## gas-phase dissociative ionization e⁻ + CoCp(OH2) → CoCp + H2O⁺ + 2 e⁻
B2GP-PLYP-D3(BJ)//ωB97X-D3(BJ) results
remark: not checked against measurements
thermochemical reaction threshold ΔE(0 K): 13.34 eV

## gas-phase negative ion formation via e⁻ + AsHBr → AsBr⁻ + H
B2GP-PLYP-D3(BJ)//ωB97X-D3(BJ) results
remark: not checked against measurements
thermochemical reaction threshold ΔE(0 K): 1.34 eV

## gas-phase reaction e + TiCl(NH2)2 → Ti(NH2)2 + Cl⁺ + 2e
ωB97M-V//ωB97X-D3(BJ) results
remark: not checked against measurements
thermochemical reaction threshold ΔE(0 K): 18.02 eV

## gas-phase reaction e + MoSCl3 → MoCl3 + S⁺ + 2e
PBE0-D3(BJ)//ωB97X-D3(BJ) results
remark: not checked against measurements
thermochemical reaction threshold ΔE(0 K): 14.36 eV

## gas-phase ion-pair formation e⁻ + SiMe2(OH) → SiMe2⁺ + OH⁻ + e⁻
PBE0-D3(BJ)//ωB97X-D3(BJ) results
remark: not checked against measurements
thermochemical reaction threshold ΔE(0 K): 10.35 eV

## gas-phase dissociative attachment (e + SeH(SiH3) → SiH3⁻ + SeH)
r2SCAN-D4//ωB97X-D3(BJ) results
remark: not checked against measurements
thermochemical reaction threshold ΔE(0 K): 1.84 eV

## GeF2⁻ formation from gaseous GeF2(NH2) by electron-induced dipolar dissociation with loss of NH2⁺
CCSD(T)//ωB97X-D3(BJ) results
remark: not checked against measurements
thermochemical reaction threshold ΔE(0 K): 11.77 eV

## gas-phase dissociative electron attachment e⁻ + GaMe2(O2CH) → GaMe2⁻ + O2CH
r2SCAN-D4//ωB97X-D3(BJ) results
remark: not checked against measurements
thermochemical reaction threshold ΔE(0 K): 3.89 eV

## the gas-phase dissociative ionization e⁻ + n-C4F9 → CF3CF2CF2CF⁺ (rearranged) + F + 2 e⁻, parent molecule: nonafluorobutyl radical
PBE0-D3(BJ)//ωB97X-D3(BJ) results
remark: not checked against measurements
thermochemical reaction threshold ΔE(0 K): 14.07 eV

## gas-phase dissociative electron attachment e⁻ + InEt(hmds) → In(hmds) + C2H5⁻, hmds: bis(trimethylsilyl)amido
PBE0-D3(BJ)//ωB97X-D3(BJ) results
remark: not checked against measurements
thermochemical reaction threshold ΔE(0 K): 0.92 eV

## gas-phase dissociative ionization e⁻ + B(NMe3) → B⁺ + NMe3 + 2 e⁻
PBE0-D3(BJ)//ωB97X-D3(BJ) results
remark: not checked against measurements
thermochemical reaction threshold ΔE(0 K): 9.73 eV

## gas-phase ion-pair formation e⁻ + CF3CH=CHCF3 → CF3CHCH⁻ + CF3⁺ + e⁻, parent molecule: (E)-1,1,1,4,4,4-hexafluoro-2-butene
CCSD(T)//ωB97X-D3(BJ) results
remark: not checked against measurements
thermochemical reaction threshold ΔE(0 K): 12.10 eV

## the gas-phase dissociative electron attachment e⁻ + MoF5(NHtBu) → MoF5 + NHtBu⁻
B2GP-PLYP-D3(BJ)//ωB97X-D3(BJ) results
remark: not checked against measurements
thermochemical reaction threshold ΔE(0 K): 1.75 eV

## dissociative electron attachment to gas-phase P(SH)2 producing P(SH)⁻ and SH
PBE0-D3(BJ)//ωB97X-D3(BJ) results
remark: not checked against measurements
thermochemical reaction threshold ΔE(0 K): 1.51 eV

## gas-phase dissociative electron attachment e⁻ + SiMe3(OiPr) → SiMe2(OiPr)⁻ + CH3
ωB97M-V//ωB97X-D3(BJ) results
remark: not checked against measurements
thermochemical reaction threshold ΔE(0 K): 3.00 eV

## the gas-phase dissociative ionization e⁻ + BMe(NH3) → BMe⁺ + NH3 + 2 e⁻
ωB97M-V//ωB97X-D3(BJ) results
remark: not checked against measurements
thermochemical reaction threshold ΔE(0 K): 9.10 eV

## gas-phase dissociative electron attachment e⁻ + SiMe3Br → SiMe3 + Br⁻
B2GP-PLYP-D3(BJ)//ωB97X-D3(BJ) results
remark: not checked against measurements
thermochemical reaction threshold ΔE(0 K): 1.05 eV

## the gas-phase ion-pair formation e⁻ + SnHBr2 → SnBr2⁺ + H⁻ + e⁻
r2SCAN-D4//ωB97X-D3(BJ) results
remark: not checked against measurements
thermochemical reaction threshold ΔE(0 K): 9.87 eV

## dissociative electron ionisation of isolated Si(SH)4 (products: Si(SH)3, SH⁺, 2 e⁻)
CCSD(T)//ωB97X-D3(BJ) results
remark: not checked against measurements
thermochemical reaction threshold ΔE(0 K): 14.04 eV

## the gas-phase dissociative ionization e⁻ + CoCp(CO)2 → Co(CO)2 + Cp⁺ + 2 e⁻
ωB97M-V//ωB97X-D3(BJ) results
remark: not checked against measurements; unsure, as CCSD(T) disagrees
thermochemical reaction threshold ΔE(0 K): 11.65 eV

## the gas-phase dissociative electron attachment e⁻ + Sn(OH)(Me-amd) → Sn(Me-amd) + OH⁻, Me-amd: N,N'-dimethylacetamidinato
ωB97M-V//ωB97X-D3(BJ) results
remark: not checked against measurements
thermochemical reaction threshold ΔE(0 K): 2.23 eV

## the gas-phase dissociative ionization e⁻ + RuCpEt(CO)2 → RuEt(CO)2⁺ + Cp + 2 e⁻
r2SCAN-D4//ωB97X-D3(BJ) results
remark: not checked against measurements
thermochemical reaction threshold ΔE(0 K): 10.70 eV

## dissociative electron attachment to gas-phase SnCl3(NCO) producing SnCl3⁻ and NCO
r2SCAN-D4//ωB97X-D3(BJ) results
remark: not checked against measurements
thermochemical reaction threshold ΔE(0 K): -0.68 eV

## dissociative electron attachment to gas-phase CF3CH2CHF2 yielding F⁻ and CF3CH2CHF, parent molecule: 1,1,1,3,3-pentafluoropropane
ωB97M-V//ωB97X-D3(BJ) results
remark: not checked against measurements
thermochemical reaction threshold ΔE(0 K): 1.77 eV